| Formula | Space group | System | Functional | Remark | Result |
|---|---|---|---|---|---|
| InF3(01-12) slab | - | ligand transfer F* + Ga(NMe2)3 → NMe2* + GaF(NMe2)2, which hands NMe2 to a top In atom (originally bonded to 6 F), surface area of 1.17 nm² per cell | r2SCAN+rVV10 | not checked against measurements | adsorption energy before reaction (negative if bound) -3.05 eV; reaction energy (from the separated reactants to the adsorbed products, before desorption) -2.33 eV; reaction energy (from the separated reactants to the separated products, in the surface's lowest form found) -0.45 eV |
| Si3H8(ads) → SiH3SiH2SiH2(ads) + H(ads) on Mo3Si(110) (Si termination, I precoverage 5.9 nm⁻²) | - | in-plane cell area 1.35 nm² | r2SCAN+rVV10//rev-vdW-DF2 | the same calculation in rev-vdW-DF2 missed its lab check on clean surfaces' barriers; the barrier may be far too high, as the top wasn't joined to the reactant; getting through the layer probably has a higher barrier; no saddle, as the path falls straight to the products | energy of the proposed path's top above the separately adsorbed products 0.44 eV; energy of the proposed path's top relative to the gas-phase reactant 0.51 eV |
| rhombohedral perovskite lanthanum aluminium oxide | - | N_O defect, total magnetic moment 1 μB for q = +2 and 2 μB for q = +1, metastable configuration at q = +1 | DD-r2SCAN | one charge is never the lowest (negative U) | mass-weighted displacement ΔQ between the charge states (+2/+1) 4.90 amu^½ Å; largest displacement of an atom between the charge states (+2/+1) 0.42 Å |
| gaseous GeMeF3 | - | name: trifluoro(methyl)germane | G0W0@ωB97X-D3(BJ)//ωB97X-D3(BJ) | - | binding energy of occupied level 1 (counted from the highest, with levels of like energy grouped) 13.5 eV; binding energy of occupied level 2 (counted from the highest, with levels of like energy grouped) 15.1 eV; binding energy of occupied level 3 (counted from the highest, with levels of like energy grouped) 15.6 eV; binding energy of occupied level 4 (counted from the highest, with levels of like energy grouped) 15.9 eV; binding energy of occupied level 5 (counted from the highest, with levels of like energy grouped) 16.5 eV; binding energy of occupied level 6 (counted from the highest, with levels of like energy grouped) 17.1 eV |
| α-AlF3(01-12), six-coordinated site | - | ligand transfer F* + BBr3 → Br* + BFBr2, which hands Br to a top Al atom (originally bonded to 6 F), surface area of 1.92 nm² per cell | transition-state theory on ωB97M-V//r2SCAN+rVV10 | r2SCAN+rVV10 missed its lab check on barriers; the products lie above the transition state | log10 of the rate of crossing the barrier in s⁻¹ (from the gas at 1 Torr, per free site, 350 °C) 4.4; log10 of the rate constant of crossing the barrier in s⁻¹ (from the adsorbed state, 150 °C) 6.2; log10 of the rate constant of crossing the barrier in s⁻¹ (from the adsorbed state, 250 °C) 7.6; log10 of the rate constant of crossing the barrier in s⁻¹ (from the adsorbed state, 350 °C) 8.5 |
| zincblende gallium monophosphide | F-43m | Ga_i defect, charge +3, atom: P with 5 Ga at 2.38 to 2.53 Å, 2.4 Å from the defect | PBEsol ΔSCF on r2SCAN geometries | such values missed their lab check, which had only other elements; one k-point can split like atoms by about 0.3 eV; less sure, as charge may have moved towards the hole | core-level P 2p binding-energy shift (relative to the perfect crystal) 1.12 eV |
| Ge(100)-(2×1), with one I on each dimer atom | - | etch step Cl2(g) → Cl (on a further I) + Cl (on the site's own Ge), with none of the surface's bonds parted, and I-I formed (the first reaction of Cl2 near the Ge-Ge dimer bond of (*Ge)2(*GeI)GeI), 1.28 nm² cell | r2SCAN+rVV10 | - | Cl-Cl distance at the transition state (a bond that the reaction breaks) 2.57 Å; lower bound on the transition state's imaginary frequency 102 cm-1 |
| zincblende Si0.5Ge0.5 | - | C_Si–H_i center, alloy with ordered site occupancy, spin-only moment 1 μ_B at charge state 0, 0 μ_B at charge state -1, higher-energy metastable configuration at charge state -1 | r2SCAN + one-dimensional multiphonon theory with HSE06 coupling | the same atoms are lower as another defect; from an extrapolated curve; other routes probably dominate; such values missed their lab check badly, and real capture can be far faster | direct multiphonon capture cross-section at 300 K (hole capture at charge -1) 3.7e-18 cm² |